First-principles data

Task: estimate the PBE+D3(BJ) result for NbTa3S7Se [P3m1, No. 156] (+3% biaxial strain in the (0001) plane, other dimensions held).
Answer: ⟨dNN⟩ 2.502 Å, shortest bond length from Se to its first coordination sphere 2.612 Å and maximum distance from Se to its first-shell neighbors 2.612 Å

Task: estimate the GGA-PBE result for W4Mo [R-3m].
Answer: mean density of states in a window of roughly ±0.2 eV centred on EF 0.489 states/eV per atom

Q: What does r2SCAN meta-GGA give for Zr2CSe MAX phase?
A: The mean density of states in a window of roughly ±0.2 eV centred on EF is 0.194 states/eV per atom.

Task: estimate the HSE06@PBE result for yttrium lutetium aluminum oxide (YLuAl2O6) [R3, No. 146].
Answer: computed Eg^dir 7.083 eV